r²SCAN ΔSCF on r²SCAN+rVV10 geometries gives a surface O atom (bonded to H and 2 Hf; 0.1 Å above the adsorbate-free surface's top heavy atom) beside reacted HCl (split into Cl (on Hf) and H (on O)) on pristine monoclinic HfO2(-111) (adsorbate coverage of 0.76 per nm²) (remark: its lab check passed, but had no case like this; other products may be lower) an EB(O 1s) (adsorbate-free surface E_vac = 0, calibrated to one experimental line) of 537.07 eV, an O 1s chemical shift referenced to the substrate's own O 1s line of 1.58 eV, an initial-state contribution to the O 1s core-level shift relative to the substrate peak of 0.46 eV and a screening component of the substrate-referenced oxygen 1s binding-energy shift of 1.12 eV.

r²SCAN ΔSCF on r²SCAN+rVV10 geometries predicts that an O atom (in C2H6AlO3; bonded to 2 O) of the adsorbed product of the step O-AlMe2* + O3 → O-AlMe(CH2-OOOH)* (earlier: AlMe3 monomer binds at O-H and loses Me as CH4) on hydroxylated α-Al2O3(0001), with 15.3 bridging OH per nm² (coverage 0.73 per nm²) (remark: its lab check passed, but had no case like this; the product may have lower forms; less sure, as electrons probably drifted into a level that the hole pulls down) has an EB(O 1s) (adsorbate-free surface E_vac = 0, calibrated to one experimental line) of 538.38 eV, an O 1s chemical shift referenced to the substrate's own O 1s line of 4.14 eV and a screening component of the substrate-referenced oxygen 1s binding-energy shift of -0.23 eV.

HSE06 ΔSCF on r²SCAN+rVV10 geometries gives a surface O atom (bonded to Si, and to Al of the adsorbate; 0.3 Å below the adsorbate-free surface's top heavy atom) beside the adsorbed product of the step O-H* + AlMe2Cl → O-AlMeCl* + CH4 on α-cristobalite SiO2(101) with 4.9 Q³ silanols/nm² (adsorbate coverage of 0.61 per nm²) (remark: its lab check passed, but had no case like this; the product may have lower forms) an EB(O 1s) (adsorbate-free surface E_vac = 0, calibrated to one experimental line) of 536.83 eV and an O 1s chemical shift referenced to the substrate's own O 1s line of -1.12 eV.

HSE06 ΔSCF on r²SCAN+rVV10 geometries gives a surface O atom (bonded to 2 Zn, and to Hf of the adsorbate; 0.2 Å below the adsorbate-free surface's top heavy atom) beside the adsorbed product of the step O-H* + O-HfCl3* → (O)2HfCl2* + HCl (earlier: HfCl4 binds at O-H and loses Cl as HCl) on amorphous InGaZnO4 with a surface OH density of 6.9 nm⁻² (adsorbate coverage of 0.86 per nm²) (remark: its lab check passed, but had no case like this; one small patch, and a learned potential made the glass; the surface is metastable, as it has a lower form; the product may have lower forms) an EB(O 1s) (adsorbate-free surface E_vac = 0, calibrated to one experimental line) of 535.14 eV and an O 1s chemical shift referenced to the substrate's own O 1s line of 0.61 eV.